First-principles data

r2SCAN predicts that Lu2B3C in Imm2 has a lowest q = 0 optical phonon frequency ν_opt (minus sign if imaginary) of 143.6 cm^-1.
HSE06 gives Li3Ga in Fm-3m (-3.6% biaxial strain in the (110) plane, other dimensions held) a lowest q = 0 optical phonon frequency ν_opt (minus sign if imaginary) of 218.4 cm^-1.
SevenNet-l3i5 (machine-learned potential) gives SnPd in Cmcm a lowest q = 0 optical phonon frequency ν_opt (minus sign if imaginary) of 50.81 cm^-1.
PBEsol gives ordered In0.5Ga0.5Sb in P-4m2 a lowest q = 0 optical phonon frequency ν_opt (minus sign if imaginary) of 34.33 cm^-1.
PBEsol gives ThSrCl6 in R-3 a lowest q = 0 optical phonon frequency ν_opt (minus sign if imaginary) of 48.03 cm^-1.
PBEsol gives Ca2CdWO6 in I4/m (at 6 GPa) a lowest q = 0 optical phonon frequency ν_opt (minus sign if imaginary) of -181.4 cm^-1, a ⟨ε_∞⟩ of 4.941, a n_∞ (orientational average) of 2.223 and an extraordinary minus ordinary refractive index of 0.003.
PET-MAD-S 1.6 (machine-learned potential) gives epsilon-TiO (-2.4% biaxial strain in the (10-10) plane) a lowest q = 0 optical phonon frequency ν_opt (minus sign if imaginary) of 273.5 cm^-1.
PET-OMat-S (machine-learned potential) predicts that Ag3CrSe4 in P-43m has a lowest q = 0 optical phonon frequency ν_opt (minus sign if imaginary) of 29.37 cm^-1.
r2SCAN predicts that AlB2-type Zn2Sc has a lowest q = 0 optical phonon frequency ν_opt (minus sign if imaginary) of 119.3 cm^-1.
PBEsol gives CoV2 in Fmmm a lowest q = 0 optical phonon frequency ν_opt (minus sign if imaginary) of 162.2 cm^-1.
PET-MAD-S 1.6+D3(BJ) (machine-learned potential) predicts that Bi4As2Se3 in P-3m1 has a lowest q = 0 optical phonon frequency ν_opt (minus sign if imaginary) of 21.68 cm^-1.
r2SCAN predicts that AlB4N4P in R3m (+2.4% shear strain between [11-20] and [1-100]) has a lowest q = 0 optical phonon frequency ν_opt (minus sign if imaginary) of 169.4 cm^-1.
PET-OMAD-S (machine-learned potential) gives Li2GeSe2Te in Imm2 a lowest q = 0 optical phonon frequency ν_opt (minus sign if imaginary) of 52.52 cm^-1.
PBEsol+D3 predicts that zinc-blende CdTe (+1.6% uniaxial strain along [110], other dimensions held) has a lowest q = 0 optical phonon frequency ν_opt (minus sign if imaginary) of 155.5 cm^-1.
HSE06 predicts that RbPCl6 in C2/m has a lowest q = 0 optical phonon frequency ν_opt (minus sign if imaginary) of 23.76 cm^-1.
SOGGA gives ZnHg2Se3 in P3m1 a lowest q = 0 optical phonon frequency ν_opt (minus sign if imaginary) of 20.12 cm^-1.
PBEsol gives L12 Pt3Zr in Pm-3m (+1.5% biaxial strain in the (001) plane) a lowest q = 0 optical phonon frequency ν_opt (minus sign if imaginary) of 105.3 cm^-1.
PBEsol gives Ga4N2PAs in R3m (on the lattice of Al4N2PAs) a lowest q = 0 optical phonon frequency ν_opt (minus sign if imaginary) of 49.96 cm^-1.
HSE12s gives VWTiC3 in P3m1 (+1% biaxial strain in the (10-10) plane) a lowest q = 0 optical phonon frequency ν_opt (minus sign if imaginary) of 102.6 cm^-1.
PBEsol gives CaSiO3 in Imma a lowest q = 0 optical phonon frequency ν_opt (minus sign if imaginary) of 31.18 cm^-1.
r2SCAN predicts that Nb2Ti2GeSi in P4mm has a lowest q = 0 optical phonon frequency ν_opt (minus sign if imaginary) of 104.1 cm^-1.
PET-MAD-S 1.6 (machine-learned potential) predicts that AlGa2N2P in P3m1 has a lowest q = 0 optical phonon frequency ν_opt (minus sign if imaginary) of 59.37 cm^-1.
SevenNet-l3i5 (machine-learned potential) predicts that Ga2InN3 in P3m1 (on the lattice of InAl2N3) has a lowest q = 0 optical phonon frequency ν_opt (minus sign if imaginary) of 51.40 cm^-1.
HSE06 gives Mg3Cd2S2Te3 in R3m (-1% biaxial strain in the (0001) plane) a lowest q = 0 optical phonon frequency ν_opt (minus sign if imaginary) of 23.99 cm^-1.